We ran DFT (r2SCAN) on AgAuSn (space group R-3m) and found that its ρλ product along [001] is 23.07 10⁻¹⁶ Ω m² and its total-energy difference E − E_F-43m is 31.08 meV atom⁻¹.

We ran DFT (PBEsol) on AgLiZr (space group P4/nmm) and found that its ρλ product along [001] is 18.40 10⁻¹⁶ Ω m².